Computed values

1. β-Ga2O3 in C2/m, Cl replacing O (ClO), 1 × 10²⁰ defects per cm³ in charge state +1, on the three-coordinate oxygen site next to two octahedrally coordinated gallium atoms, excluding scattering by free carriers: PBEsol (partly with r2SCAN force constants) + T-matrix and Boltzmann transport (remark: the same calculation in r2SCAN missed its lab check on dopants that give free carriers) mean phonon-defect scattering rate from the mass change alone (1.5 THz) 0.035 ns⁻¹, mean phonon-defect scattering rate from the mass change alone (2 THz) 0.14 ns⁻¹, mean phonon-defect scattering rate from the mass change alone (3 THz) 0.58 ns⁻¹, mean phonon-defect scattering rate from the mass change alone (4 THz) 6.8 ns⁻¹, mean phonon-defect scattering rate from the mass change alone (6 THz) 17 ns⁻¹
2. 3C-SiC in F-43m, Cr on C's site, charge +1, 3 unpaired electrons, Cr relaxed off the site, like an interstitial beside a vacancy, no free-carrier scattering, 1e20 defects/cm³: r2SCAN + T-matrix and Boltzmann transport (remark: this method missed its lab check on dopants that give free carriers; leaves out scattering by the defect's spin or reorientation) mean phonon-defect scattering rate from the mass change alone (2 THz) 0.15 ns⁻¹, mean phonon-defect scattering rate from the mass change alone (3 THz) 0.88 ns⁻¹, mean phonon-defect scattering rate from the mass change alone (4 THz) 3.6 ns⁻¹, mean phonon-defect scattering rate from the mass change alone (6 THz) 44 ns⁻¹, mean phonon-defect scattering rate from the mass change alone (8 THz) 110 ns⁻¹, mean phonon-defect scattering rate from the mass change alone (12 THz) 42 ns⁻¹
3. c-BAs, F replacing As (FAs), neutral, F relaxed off-center, defect concentration 1 × 10²⁰ cm⁻³: PBEsol (partly with r2SCAN force constants) + T-matrix and Boltzmann transport (remark: the same calculation in r2SCAN missed its lab check; from a small supercell, whose images affect the defect strongly) mean phonon-defect scattering rate from the mass change alone (1.5 THz) 0.13 ns⁻¹, mean phonon-defect scattering rate from the mass change alone (2 THz) 0.40 ns⁻¹, mean phonon-defect scattering rate from the mass change alone (3 THz) 2.0 ns⁻¹, mean phonon-defect scattering rate from the mass change alone (4 THz) 7.8 ns⁻¹, mean phonon-defect scattering rate from the mass change alone (6 THz) 46 ns⁻¹, mean phonon-defect scattering rate from the mass change alone (8 THz) 51 ns⁻¹
4. Si, substitutional F dopant (FSi), q = 0, S = 1/2, F displaced from the lattice site, akin to an interstitial–vacancy complex, defect density 1e20 cm⁻³: r2SCAN + T-matrix and Boltzmann transport (remark: this method missed its lab check; leaves out scattering by the defect's spin or reorientation; rough, as its spin state depends on the k-points; rough, as an atom is too loosely held to be harmonic) mean phonon-defect scattering rate from the mass change alone (1 THz) 0.0027 ns⁻¹, mean phonon-defect scattering rate from the mass change alone (1.5 THz) 0.014 ns⁻¹, mean phonon-defect scattering rate from the mass change alone (2 THz) 0.049 ns⁻¹, mean phonon-defect scattering rate from the mass change alone (3 THz) 0.35 ns⁻¹, mean phonon-defect scattering rate from the mass change alone (4 THz) 2.2 ns⁻¹, mean phonon-defect scattering rate from the mass change alone (6 THz) 6.8 ns⁻¹
5. zinc-blende AlP in F-43m, Sb replacing Al (SbAl), charge q = 0, n_def = 1×10²⁰ cm⁻³: r2SCAN + T-matrix and Boltzmann transport (remark: this method missed its lab check) mean phonon-defect scattering rate from the mass change alone (1 THz) 0.52 ns⁻¹, mean phonon-defect scattering rate from the mass change alone (1.5 THz) 4.0 ns⁻¹, mean phonon-defect scattering rate from the mass change alone (2 THz) 28 ns⁻¹, mean phonon-defect scattering rate from the mass change alone (3 THz) 220 ns⁻¹, mean phonon-defect scattering rate from the mass change alone (4 THz) 73 ns⁻¹, mean phonon-defect scattering rate from the mass change alone (6 THz) 58 ns⁻¹
6. beta-Si3N4, As replacing N (AsN), N(6h) site, q = 0, As relaxed off-center, defect concentration 1×10²⁰ cm⁻³: PBEsol (partly with r2SCAN force constants) + T-matrix and Boltzmann transport (remark: the same calculation in r2SCAN missed its lab check; this method makes the pure crystal's conductivity far too high) mean phonon-defect scattering rate from the mass change alone (2 THz) 1.1 ns⁻¹, mean phonon-defect scattering rate from the mass change alone (3 THz) 15 ns⁻¹, mean phonon-defect scattering rate from the mass change alone (4 THz) 130 ns⁻¹, mean phonon-defect scattering rate from the mass change alone (6 THz) 100 ns⁻¹, mean phonon-defect scattering rate from the mass change alone (8 THz) 71 ns⁻¹, mean phonon-defect scattering rate from the mass change alone (12 THz) 52 ns⁻¹
7. InAs, Te replacing As (TeAs), [defect] = 1×10²⁰ cm⁻³, q = +1, ignoring scattering from mobile carriers: HSE06 (partly with r2SCAN force constants) + T-matrix and Boltzmann transport (remark: the same calculation in r2SCAN missed its lab check on dopants that give free carriers) mean phonon-defect scattering rate from the mass change alone (0.5 THz) 0.012 ns⁻¹, mean phonon-defect scattering rate from the mass change alone (1 THz) 0.35 ns⁻¹, mean phonon-defect scattering rate from the mass change alone (1.5 THz) 5.5 ns⁻¹, mean phonon-defect scattering rate from the mass change alone (2 THz) 3.1 ns⁻¹
8. C in Fd-3m, Ni on C's site, charge -1, 3 unpaired electrons, no free-carrier scattering, 1e20 defects/cm³: PBEsol (partly with r2SCAN force constants) + T-matrix and Boltzmann transport (remark: the same calculation in r2SCAN missed its lab check on dopants that give free carriers; leaves out scattering by the defect's spin or reorientation; from a small supercell, whose images affect the defect strongly) mean phonon-defect scattering rate from the mass change alone (4 THz) 0.88 ns⁻¹, mean phonon-defect scattering rate from the mass change alone (6 THz) 6.8 ns⁻¹, mean phonon-defect scattering rate from the mass change alone (8 THz) 48 ns⁻¹, mean phonon-defect scattering rate from the mass change alone (12 THz) 310 ns⁻¹, mean phonon-defect scattering rate from the mass change alone (16 THz) 81 ns⁻¹, mean phonon-defect scattering rate from the mass change alone (24 THz) 77 ns⁻¹
9. wurtzite AlN in P63mc, Sb on Al's site, charge -2, no free-carrier scattering, 1e20 defects/cm³: HSE06 (partly with r2SCAN force constants) + T-matrix and Boltzmann transport (remark: the same calculation in r2SCAN missed its lab check on dopants that give free carriers; from a small supercell, whose images affect the defect strongly) mean phonon-defect scattering rate from the mass change alone (2 THz) 2.1 ns⁻¹, mean phonon-defect scattering rate from the mass change alone (3 THz) 19 ns⁻¹, mean phonon-defect scattering rate from the mass change alone (4 THz) 180 ns⁻¹, mean phonon-defect scattering rate from the mass change alone (6 THz) 140 ns⁻¹, mean phonon-defect scattering rate from the mass change alone (8 THz) 59 ns⁻¹, mean phonon-defect scattering rate from the mass change alone (12 THz) 70 ns⁻¹
10. cubic In2O3, Al replacing In (AlIn), 1 × 10²⁰ cm⁻³ defects in the +2 charge state on S6 indium sites, excluding phonon scattering by free carriers: r2SCAN + T-matrix and Boltzmann transport (remark: this method missed its lab check on dopants that give free carriers) mean phonon-defect scattering rate from the mass change alone (0.5 THz) 0.0089 ns⁻¹, mean phonon-defect scattering rate from the mass change alone (1 THz) 0.13 ns⁻¹, mean phonon-defect scattering rate from the mass change alone (1.5 THz) 0.64 ns⁻¹, mean phonon-defect scattering rate from the mass change alone (2 THz) 2.0 ns⁻¹, mean phonon-defect scattering rate from the mass change alone (3 THz) 16 ns⁻¹, mean phonon-defect scattering rate from the mass change alone (4 THz) 28 ns⁻¹
11. α-Al2O3 in R-3c, K replacing Al (KAl), 1×10²⁰ cm⁻³ defects in the -2 charge state, K displaced from the lattice site on relaxation, without phonon–carrier scattering: HSE06 (partly with r2SCAN force constants) + T-matrix and Boltzmann transport (remark: the same calculation in r2SCAN missed its lab check on dopants that give free carriers) mean phonon-defect scattering rate from the mass change alone (2 THz) 0.016 ns⁻¹, mean phonon-defect scattering rate from the mass change alone (3 THz) 0.089 ns⁻¹, mean phonon-defect scattering rate from the mass change alone (4 THz) 0.34 ns⁻¹, mean phonon-defect scattering rate from the mass change alone (6 THz) 3.8 ns⁻¹, mean phonon-defect scattering rate from the mass change alone (8 THz) 19 ns⁻¹, mean phonon-defect scattering rate from the mass change alone (12 THz) 15 ns⁻¹
12. zinc-blende GaAs in F-43m, V on Ga's site, neutral, 2 unpaired electrons, 1e20 defects/cm³: HSE06 (partly with r2SCAN force constants) + T-matrix and Boltzmann transport (remark: the same calculation in r2SCAN missed its lab check; leaves out scattering by the defect's spin or reorientation; from a small supercell, whose images affect the defect strongly) mean phonon-defect scattering rate from the mass change alone (0.5 THz) 0.00075 ns⁻¹, mean phonon-defect scattering rate from the mass change alone (1 THz) 0.014 ns⁻¹, mean phonon-defect scattering rate from the mass change alone (1.5 THz) 0.10 ns⁻¹, mean phonon-defect scattering rate from the mass change alone (2 THz) 0.73 ns⁻¹, mean phonon-defect scattering rate from the mass change alone (3 THz) 4.1 ns⁻¹, mean phonon-defect scattering rate from the mass change alone (4 THz) 0.62 ns⁻¹